monoclinic ZrO2 (space group P21/c), Ca_Zr-Cl_O associate, charge 0, spin 1/2, on the O site with 3 Zr at a mean 2.09 Å, about C1 symmetry, nucleus: Zr with 7 O at 2.05 to 2.25 Å, 4.5 Å from the atom with the most spin; HSE06 (remark: this charge is never the stable one; the isotropic part is numerically unsure by about 3 MHz; the isotropic part lacks core polarization); isotropic ⁹¹Zr hyperfine coupling a: -6.03 MHz
HfZrO4 (space group Pc), C on O's site next to Sc on Hf's site, polar orthorhombic phase, Hf and Zr in alternate (001) planes, charge +2, spin 1/2, on the O site with 1 Hf and 2 Zr at a mean 2.11 Å, about C1 symmetry, nucleus: Zr with 6 O at 2.02 to 2.35 Å and 1 C at 2.22 Å, 2.22 Å from the atom with the most spin; HSE06 (remark: the isotropic part is numerically unsure by about 3 MHz; the isotropic part lacks core polarization); isotropic ⁹¹Zr hyperfine coupling a: -0.50 MHz
wurtzite AlN, Mg_Al-Zr_Al associate, charge +1, spin 1/2, about Cs symmetry, nucleus: Zr with 5 N at 2.03 to 2.91 Å, part of the defect, 5.03 Å from the atom with the most spin; r2SCAN on HSE06 geometries (remark: the isotropic part is numerically unsure by about 3 MHz; rough, as it's sensitive to the k-mesh; the isotropic part lacks core polarization; in a test radical the isotropic part was over 25% off the all-electron value); isotropic ⁹¹Zr hyperfine coupling a: -5.25 MHz
monoclinic HfO2 (space group P21/c), Zr on Hf's site next to a vacancy of O, charge -1, spin 1/2, on the O site with 4 Hf at a mean 2.20 Å, about C1 symmetry, nucleus: Zr with 6 O at 2.12 to 2.28 Å, part of the defect and with the most spin; PBEsol on HSE06 geometries (remark: hardly checked against measurements for such a metal; much of the isotropic part may be the PAW potential's error; the isotropic part is numerically unsure by about 3 MHz; the orbital term is left out, and may be large; the isotropic part lacks core polarization); isotropic ⁹¹Zr hyperfine coupling a: 32.9 MHz
cubic Y2O3 (space group Ia-3), Ge on Y's site next to Zr on Y's site, charge +1, spin 1/2, on the Y site with 6 O at a mean 2.28 Å and the Y site with 6 O at a mean 2.28 Å, about C1 symmetry, nucleus: Zr with 6 O at 2.00 to 2.21 Å, part of the defect, 3.87 Å from the atom with the most spin; r2SCAN on HSE06 geometries (remark: this charge is never the stable one; the isotropic part is numerically unsure by about 3 MHz; the isotropic part lacks core polarization; in a test radical the isotropic part was over 25% off the all-electron value); isotropic ⁹¹Zr hyperfine coupling a: 1.46 MHz
ZrSiO4 (space group I41/amd), V_Si, charge 0, spin 1, about C1 symmetry, nucleus: Zr with 8 O at 1.97 to 2.37 Å, 4.27 Å from the atom with the most spin; r2SCAN on HSE06 geometries (remark: a lower, rearranged state exists; the state is in doubt; the isotropic part is numerically unsure by about 3 MHz; the isotropic part lacks core polarization; in a test radical the isotropic part was over 25% off the all-electron value); isotropic ⁹¹Zr hyperfine coupling a: -4.42 MHz
A-type La2O3, Zr_La-H_i associate, charge +1, spin 1/2, about C1 symmetry, nucleus: Zr with 5 O at 2.05 to 2.22 Å and 1 H at 2.42 Å, part of the defect, 2.42 Å from the atom with the most spin; HSE06 (remark: hardly checked against measurements for such a metal; this charge is never the stable one; much of the isotropic part may be the PAW potential's error; the isotropic part is numerically unsure by about 3 MHz; the orbital term is left out, and may be large; the isotropic part lacks core polarization); isotropic ⁹¹Zr hyperfine coupling a: -189 MHz